We ran PBEsol (partly with r2SCAN force constants) + T-matrix and Boltzmann transport on manganese at the aluminum position (Mn_Al) in wurtzite AlN (space group #186) (neutral defect with 4 unpaired electrons, directionally averaged) (remark: the same calculation in r2SCAN missed its lab check; leaves out scattering by the defect's spin or reorientation; sensitive to a small gap between the defect's levels) and found that its lattice contribution to the thermal conductivity at 300 K with 1 × 10¹⁷ defects per cm³ is 311 W/(m·K), its κ_ph (T = 300 K, n_def = 1 × 10¹⁸ cm⁻³) is 302 W/(m·K), its 300 K lattice thermal conductivity at a defect density of 1E19 cm-3 is 245 W/(m·K), its κ_ph (T = 300 K, N_def = 1 × 10²⁰ cm⁻³) is 125 W/(m·K) and its k_L (300 K, defect conc. 1e21 cm⁻³) is 40.2 W/(m·K). We ran r2SCAN + T-matrix and Boltzmann transport on Ge on C's site in 3C-SiC (space group F-43m) (neutral) (remark: this method missed its lab check; may not be converged in the phonon mesh) and found that its lattice contribution to the thermal conductivity at 300 K with 1 × 10¹⁷ defects per cm³ is 502 W/(m·K), its κ_ph (T = 300 K, n_def = 1 × 10¹⁸ cm⁻³) is 481 W/(m·K), its 300 K lattice thermal conductivity at a defect density of 1E19 cm-3 is 390 W/(m·K) and its κ_ph (T = 300 K, N_def = 1 × 10²⁰ cm⁻³) is 222 W/(m·K). We ran r2SCAN + T-matrix and Boltzmann transport on silicon at the indium position (Si_In) in rhombohedral GaInZnO4 (space group #160) (orientationally averaged, ordered configuration, +1 charge state, without scattering by free carriers) (remark: this method missed its lab check on dopants that give free carriers; the defect's scattering is probably a little low; the real, disordered material conducts heat much less well) and found that its lattice contribution to the thermal conductivity at 300 K with 1 × 10¹⁷ defects per cm³ is 24.8 W/(m·K), its κ_ph (T = 300 K, n_def = 1 × 10¹⁸ cm⁻³) is 24.7 W/(m·K), its 300 K lattice thermal conductivity at a defect density of 1E19 cm-3 is 24.4 W/(m·K), its κ_ph (T = 300 K, N_def = 1 × 10²⁰ cm⁻³) is 21.8 W/(m·K) and its k_L (300 K, defect conc. 1e21 cm⁻³) is 13.9 W/(m·K). We ran r2SCAN + T-matrix and Boltzmann transport on substitutional molybdenum (Mo_C) in cubic diamond (C) (charge state +1, 1 unpaired electron, free-carrier scattering neglected) (remark: this method missed its lab check on dopants that give free carriers; leaves out scattering by the defect's spin or reorientation; rough, as it's largely extrapolated to long waves; rough, as its electronic state depends on the k-points) and found that its k_L (300 K, defect conc. 1e21 cm⁻³) is 78.0 W/(m·K).